Crystal & System & Functional & q_Bader of the reacting W atom at the transition state [e] & q_Bader of the reacting C atom at the transition state [e] & q_Bader of the reacting H atom at the transition state [e] \\
\hline
bare W(110) surface & reaction HexSH → C6H13S* + H* (by C-H scission; HexSH = hexanethiol), 1.13 nm² cell & r2SCAN+rVV10 & 0.27 & -0.18 & -0.23 \\